Calculated properties

Q: What does r2SCAN give for KPd<sub>2</sub>F<sub>5</sub> (space group Pnma) (at T = 300 K)?
A: The a-axis lattice thermal conductivity of a single 100 nm grain is 0.58 W m⁻¹ K⁻¹, the phonon thermal conductivity in the b direction inside one 100 nm grain is 1.2 W m⁻¹ K⁻¹ and the c-axis lattice thermal conductivity of a single 100 nm grain is 1.1 W m⁻¹ K⁻¹.

Task: estimate the r²SCAN+U result for MgV4O10 (space group P-1) (at 300 K).
Answer: a-axis lattice thermal conductivity of a single 100 nm grain 4.8 W m⁻¹ K⁻¹, phonon thermal conductivity in the b direction inside one 100 nm grain 6.2 W m⁻¹ K⁻¹ and c-axis lattice thermal conductivity of a single 100 nm grain 5.7 W m⁻¹ K⁻¹

Q: What does r2SCAN give for La2Ta3O8S2 (space group Pnnm) (at 600 K)?
A: The a-axis lattice thermal conductivity of a single 100 nm grain is 1.9 W m⁻¹ K⁻¹, the phonon thermal conductivity in the b direction inside one 100 nm grain is 1.4 W m⁻¹ K⁻¹ and the c-axis lattice thermal conductivity of a single 100 nm grain is 3.0 W m⁻¹ K⁻¹.

Task: estimate the r2SCAN result for La<sub>2</sub>Cu<sub>2</sub>O<sub>5</sub> (space group P4<sub>2</sub>/m) (at T = 600 K).
Answer: a-axis lattice thermal conductivity of a single 100 nm grain 2.5 W m⁻¹ K⁻¹, phonon thermal conductivity in the b direction inside one 100 nm grain 2.5 W m⁻¹ K⁻¹ and c-axis lattice thermal conductivity of a single 100 nm grain 3.0 W m⁻¹ K⁻¹

Task: estimate the r2SCAN result for Li<sub>2</sub>MgGeO<sub>4</sub> (space group Pmn2<sub>1</sub>) (at T = 300 K).
Answer: a-axis lattice thermal conductivity of a single 100 nm grain 15 W m⁻¹ K⁻¹, phonon thermal conductivity in the b direction inside one 100 nm grain 6.4 W m⁻¹ K⁻¹ and c-axis lattice thermal conductivity of a single 100 nm grain 13 W m⁻¹ K⁻¹

Task: estimate the r²SCAN+rVV10 result for CsHoCdTe3 (space group Cmcm) (at 300 K).
Answer: a-axis lattice thermal conductivity of a single 100 nm grain 1.3 W m⁻¹ K⁻¹, phonon thermal conductivity in the b direction inside one 100 nm grain 0.37 W m⁻¹ K⁻¹ and c-axis lattice thermal conductivity of a single 100 nm grain 0.96 W m⁻¹ K⁻¹

Q: What does r²SCAN+rVV10 give for ordered GeSe<sub>0.5</sub>S<sub>0.5</sub> (space group R3m) (at T = 300 K)?
A: The a-axis lattice thermal conductivity of a single 100 nm grain is 2.1 W m⁻¹ K⁻¹, the phonon thermal conductivity in the b direction inside one 100 nm grain is 2.1 W m⁻¹ K⁻¹ and the c-axis lattice thermal conductivity of a single 100 nm grain is 0.30 W m⁻¹ K⁻¹.

Task: estimate the r²SCAN+U result for LiBaMnO3 (space group Cmcm) (at 300 K).
Answer: a-axis lattice thermal conductivity of a single 100 nm grain 2.2 W m⁻¹ K⁻¹, phonon thermal conductivity in the b direction inside one 100 nm grain 1.6 W m⁻¹ K⁻¹ and c-axis lattice thermal conductivity of a single 100 nm grain 4.3 W m⁻¹ K⁻¹

Task: estimate the r²SCAN+rVV10 result for La<sub>2</sub>Se<sub>3</sub> (space group P2<sub>1</sub>/m) (at T = 300 K).
Answer: a-axis lattice thermal conductivity of a single 100 nm grain 1.6 W m⁻¹ K⁻¹, phonon thermal conductivity in the b direction inside one 100 nm grain 2.3 W m⁻¹ K⁻¹ and c-axis lattice thermal conductivity of a single 100 nm grain 1.3 W m⁻¹ K⁻¹

Q: What does r2SCAN give for Sc<sub>2</sub>Se<sub>3</sub> (space group R-3) (at T = 300 K)?
A: The a-axis lattice thermal conductivity of a single 100 nm grain is 3.1 W m⁻¹ K⁻¹, the phonon thermal conductivity in the b direction inside one 100 nm grain is 3.1 W m⁻¹ K⁻¹ and the c-axis lattice thermal conductivity of a single 100 nm grain is 2.1 W m⁻¹ K⁻¹.

Q: What does r2SCAN give for VCr<sub>2</sub>Ga (space group Ama2) (at T = 600 K) (remark: metallic, and in good metals electrons carry most of the heat; the lattice part leaves out scattering by electrons, so may be too high)?
A: The a-axis lattice thermal conductivity of a single 100 nm grain is 7.8 W m⁻¹ K⁻¹, the phonon thermal conductivity in the b direction inside one 100 nm grain is 6.5 W m⁻¹ K⁻¹ and the c-axis lattice thermal conductivity of a single 100 nm grain is 6.5 W m⁻¹ K⁻¹.

Q: What does r²SCAN+U give for CsCr(CO<sub>3</sub>)<sub>2</sub> (space group R-3) (at T = 300 K)?
A: The a-axis lattice thermal conductivity of a single 100 nm grain is 3.5 W m⁻¹ K⁻¹, the phonon thermal conductivity in the b direction inside one 100 nm grain is 3.5 W m⁻¹ K⁻¹ and the c-axis lattice thermal conductivity of a single 100 nm grain is 1.0 W m⁻¹ K⁻¹.

Task: estimate the r2SCAN result for α-CuNb<sub>2</sub>O<sub>6</sub> (at T = 600 K).
Answer: a-axis lattice thermal conductivity of a single 100 nm grain 2.9 W m⁻¹ K⁻¹, phonon thermal conductivity in the b direction inside one 100 nm grain 1.7 W m⁻¹ K⁻¹ and c-axis lattice thermal conductivity of a single 100 nm grain 1.8 W m⁻¹ K⁻¹

Task: estimate the r2SCAN result for RaAl<sub>4</sub>S<sub>7</sub> (space group Pmn2<sub>1</sub>) (at T = 300 K).
Answer: a-axis lattice thermal conductivity of a single 100 nm grain 0.81 W m⁻¹ K⁻¹, phonon thermal conductivity in the b direction inside one 100 nm grain 1.1 W m⁻¹ K⁻¹ and c-axis lattice thermal conductivity of a single 100 nm grain 1.6 W m⁻¹ K⁻¹

Q: What does r2SCAN give for BaMg<sub>5</sub>Si<sub>3</sub> (space group Cmcm) (at T = 300 K)?
A: The a-axis lattice thermal conductivity of a single 100 nm grain is 1.9 W m⁻¹ K⁻¹, the phonon thermal conductivity in the b direction inside one 100 nm grain is 1.2 W m⁻¹ K⁻¹ and the c-axis lattice thermal conductivity of a single 100 nm grain is 1.3 W m⁻¹ K⁻¹.

Task: estimate the r²SCAN+U result for Mg<sub>3</sub>Ni<sub>3</sub>MnO<sub>8</sub> (space group R-3m) (at T = 300 K).
Answer: a-axis lattice thermal conductivity of a single 100 nm grain 7.5 W m⁻¹ K⁻¹, phonon thermal conductivity in the b direction inside one 100 nm grain 7.5 W m⁻¹ K⁻¹ and c-axis lattice thermal conductivity of a single 100 nm grain 8.6 W m⁻¹ K⁻¹

Q: What does r2SCAN give for CuCrGeS<sub>4</sub> (space group Imma) (at T = 600 K)?
A: The a-axis lattice thermal conductivity of a single 100 nm grain is 2.6 W m⁻¹ K⁻¹, the phonon thermal conductivity in the b direction inside one 100 nm grain is 2.5 W m⁻¹ K⁻¹ and the c-axis lattice thermal conductivity of a single 100 nm grain is 2.5 W m⁻¹ K⁻¹.

Q: What does r2SCAN give for CaAsP (space group Pm) (at T = 600 K)?
A: The a-axis lattice thermal conductivity of a single 100 nm grain is 1.1 W m⁻¹ K⁻¹, the phonon thermal conductivity in the b direction inside one 100 nm grain is 3.0 W m⁻¹ K⁻¹ and the c-axis lattice thermal conductivity of a single 100 nm grain is 0.94 W m⁻¹ K⁻¹.

Q: What does r²SCAN+rVV10 give for GeTeSe (space group P2<sub>1</sub>/m) (at T = 300 K)?
A: The a-axis lattice thermal conductivity of a single 100 nm grain is 0.56 W m⁻¹ K⁻¹, the phonon thermal conductivity in the b direction inside one 100 nm grain is 2.4 W m⁻¹ K⁻¹ and the c-axis lattice thermal conductivity of a single 100 nm grain is 0.68 W m⁻¹ K⁻¹.

Task: estimate the r²SCAN+rVV10 result for BaYCuTe<sub>2</sub>Se (space group Cmcm) (at T = 300 K).
Answer: a-axis lattice thermal conductivity of a single 100 nm grain 1.8 W m⁻¹ K⁻¹, phonon thermal conductivity in the b direction inside one 100 nm grain 1.0 W m⁻¹ K⁻¹ and c-axis lattice thermal conductivity of a single 100 nm grain 1.6 W m⁻¹ K⁻¹

Q: What does r²SCAN+rVV10 give for Eu4OBr6 (space group P63mc) (at 300 K)?
A: The a-axis lattice thermal conductivity of a single 100 nm grain is 0.56 W m⁻¹ K⁻¹, the phonon thermal conductivity in the b direction inside one 100 nm grain is 0.56 W m⁻¹ K⁻¹ and the c-axis lattice thermal conductivity of a single 100 nm grain is 0.53 W m⁻¹ K⁻¹.

Task: estimate the r²SCAN+U result for Ni<sub>2</sub>HfSnO<sub>6</sub> (space group R3) (at T = 600 K).
Answer: a-axis lattice thermal conductivity of a single 100 nm grain 3.8 W m⁻¹ K⁻¹, phonon thermal conductivity in the b direction inside one 100 nm grain 3.8 W m⁻¹ K⁻¹ and c-axis lattice thermal conductivity of a single 100 nm grain 4.0 W m⁻¹ K⁻¹

Task: estimate the r²SCAN+rVV10 result for Ba<sub>2</sub>Zr<sub>6</sub>BCl<sub>17</sub> (space group I4/m) (at T = 300 K).
Answer: a-axis lattice thermal conductivity of a single 100 nm grain 0.51 W m⁻¹ K⁻¹, phonon thermal conductivity in the b direction inside one 100 nm grain 0.51 W m⁻¹ K⁻¹ and c-axis lattice thermal conductivity of a single 100 nm grain 0.69 W m⁻¹ K⁻¹

Task: estimate the r²SCAN+U result for BaCrAsO6 (space group P312) (at 300 K).
Answer: a-axis lattice thermal conductivity of a single 100 nm grain 4.5 W m⁻¹ K⁻¹, phonon thermal conductivity in the b direction inside one 100 nm grain 4.5 W m⁻¹ K⁻¹ and c-axis lattice thermal conductivity of a single 100 nm grain 2.0 W m⁻¹ K⁻¹

Task: estimate the r2SCAN result for CeSiO<sub>4</sub> (space group I4<sub>1</sub>/amd) (at T = 600 K).
Answer: a-axis lattice thermal conductivity of a single 100 nm grain 4.1 W m⁻¹ K⁻¹, phonon thermal conductivity in the b direction inside one 100 nm grain 4.1 W m⁻¹ K⁻¹ and c-axis lattice thermal conductivity of a single 100 nm grain 5.0 W m⁻¹ K⁻¹

Task: estimate the r2SCAN result for Y2Pd2O5 (space group P42/m) (at 600 K).
Answer: a-axis lattice thermal conductivity of a single 100 nm grain 2.5 W m⁻¹ K⁻¹, phonon thermal conductivity in the b direction inside one 100 nm grain 2.5 W m⁻¹ K⁻¹ and c-axis lattice thermal conductivity of a single 100 nm grain 3.6 W m⁻¹ K⁻¹

Q: What does r2SCAN give for OsSbSe (space group P2<sub>1</sub>/c) (at T = 300 K)?
A: The a-axis lattice thermal conductivity of a single 100 nm grain is 10 W m⁻¹ K⁻¹, the phonon thermal conductivity in the b direction inside one 100 nm grain is 9.4 W m⁻¹ K⁻¹ and the c-axis lattice thermal conductivity of a single 100 nm grain is 10 W m⁻¹ K⁻¹.

Task: estimate the r2SCAN result for CuUO<sub>4</sub> (space group P2<sub>1</sub>/c) (at T = 300 K).
Answer: a-axis lattice thermal conductivity of a single 100 nm grain 6.4 W m⁻¹ K⁻¹, phonon thermal conductivity in the b direction inside one 100 nm grain 5.2 W m⁻¹ K⁻¹ and c-axis lattice thermal conductivity of a single 100 nm grain 4.8 W m⁻¹ K⁻¹

Q: What does r2SCAN give for BaSc<sub>2</sub>(P<sub>2</sub>O<sub>7</sub>)<sub>2</sub> (space group P-1) (at T = 300 K)?
A: The a-axis lattice thermal conductivity of a single 100 nm grain is 2.2 W m⁻¹ K⁻¹, the phonon thermal conductivity in the b direction inside one 100 nm grain is 1.9 W m⁻¹ K⁻¹ and the c-axis lattice thermal conductivity of a single 100 nm grain is 1.8 W m⁻¹ K⁻¹.

Task: estimate the r²SCAN+U result for Ba<sub>2</sub>Ni<sub>7</sub>F<sub>18</sub> (space group P-1) (at T = 300 K).
Answer: a-axis lattice thermal conductivity of a single 100 nm grain 2.2 W m⁻¹ K⁻¹, phonon thermal conductivity in the b direction inside one 100 nm grain 2.3 W m⁻¹ K⁻¹ and c-axis lattice thermal conductivity of a single 100 nm grain 2.4 W m⁻¹ K⁻¹

Q: What does r2SCAN give for ordered BeGeAs<sub>1.5</sub>P<sub>0.5</sub> (space group C2) (at T = 600 K)?
A: The a-axis lattice thermal conductivity of a single 100 nm grain is 8.0 W m⁻¹ K⁻¹, the phonon thermal conductivity in the b direction inside one 100 nm grain is 8.3 W m⁻¹ K⁻¹ and the c-axis lattice thermal conductivity of a single 100 nm grain is 8.3 W m⁻¹ K⁻¹.

Task: estimate the r2SCAN result for LiCdBO3 (space group P-1) (at 600 K).
Answer: a-axis lattice thermal conductivity of a single 100 nm grain 2.2 W m⁻¹ K⁻¹, phonon thermal conductivity in the b direction inside one 100 nm grain 2.5 W m⁻¹ K⁻¹ and c-axis lattice thermal conductivity of a single 100 nm grain 1.8 W m⁻¹ K⁻¹